formula  system  method  remark  log10 R$_{uptake}$(bare Si) − log10 R$_{uptake}$(Si$_{2}$N$_{2}$O) at 400 °C  log10 R$_{uptake}$(bare Si) − log10 R$_{uptake}$(Si$_{2}$N$_{2}$O) at 500 °C  log10 R$_{uptake}$(bare Si) − log10 R$_{uptake}$(Si$_{2}$N$_{2}$O) at 600 °C
bare Si(100), with buckled dimers (p(2×2)) versus amorphous Si2N2O with 1.7 NH2, 3.4 OH and 3.4 NH per nm²  initial uptake of PCl3 with no inhibitor, precursor at 10 Pa  transition-state theory on optB88-vdW//r2SCAN+rVV10 (no better than guessing on published processes)  r2SCAN+rVV10 missed its lab check on sticking probabilities; first steps on ideal surfaces, not a film's selectivity; one patch of a glass that a learned potential made; the slab has a lower form; this approach missed its lab check on selectivity; uptake on Si2N2O may be too high; uptake on bare Si may be too high  7.7  7.3  7.0